Q: What does DFT (PBEsol) give for cubic ZrO2 (Fm-3m) (at 12 GPa)?
A: The theoretical electronic band gap is 3.43 eV.
Experimentally, ZrO2 (cubic fluorite, Fm-3m) at ambient pressure has a band gap of 5.8 eV (indirect).

Task: estimate the HSE06@PBE result for Ge4S2SeTe (No. 6) (+2% biaxial strain parallel to (001), zero out-of-plane strain).
Answer: theoretical smallest valence-to-conduction band gap at the same k-point 1.260 eV

Task: estimate the DFT (PBEsol) result for B1 InN (biaxially strained by +1.6% in the (001) plane).
Answer: crystal density 8.410 g cm⁻³, average nearest-neighbor distance 2.289 Å, shortest In–neighbor distance in the first coordination shell 2.289 Å, distance from In to its farthest first-shell neighbor 2.357 Å and εzz (z normal to the (001) plane) -1.353 %
In experiments on unstrained InN (P63mc), the density is 6.88 g/cm³.

Task: estimate the DFT (PBEsol) result for CoGe2 (No. 64).
Answer: distance from Co to its farthest first-shell neighbor 2.510 Å